Calculated properties

With HSE06 on r2SCAN+rVV10 geometries, we obtain for a free-standing (001) film of 6 cation layers cut from polar orthorhombic (Pca21) Hf0.5Zr0.5O2 (polar axis c, Hf and Zr in alternate planes, with 1 × (O replaced by NH) on each face per 26 Å² cell, faces named by its polarization as cut) (remark: not checked against measurements; the film left that phase as it relaxed, and what it became depends on the search; rough, as the bare film leaves this phase) an energy change from the bare film (per O replaced by NH, taking up NH3 and giving off H2O, negative if favorable) of 1.097 eV.
Calculations on a substrate-free ZrO2 film 4 cation layers thick, cut parallel to the (110) plane of the non-polar Pbcn crystal (hkl in the 5.0 × 5.6 × 5.2 Å cell setting, 2 H2O/39 Å² adsorbed on each face) with r2SCAN on r2SCAN+rVV10 geometries (remark: the same calculation in r2SCAN+rVV10 missed its lab check; the Pbcn crystal isn't quite a minimum; the bare film is only metastable; it may have no barrier to the lower form; only metastable) yield an energy change from the bare film (per H2O taken up, negative if favorable) of -1.824 eV.
With PBEsol on r2SCAN+rVV10 geometries, we obtain for a vacuum-separated HfO2 (101) slab containing 8 cation planes and constructed from the non-centrosymmetric orthorhombic structure (space group Pca2_1) (bulk P along [001], NH3 surface density of 1 per 36 Å² on each of the two faces) (remark: not checked against measurements; includes the effect of the field from its faces' net charge; the bare film is only metastable; it may have no barrier to the lower form; only metastable) an energy change from the bare film (per NH3 taken up, negative if favorable) of -1.676 eV.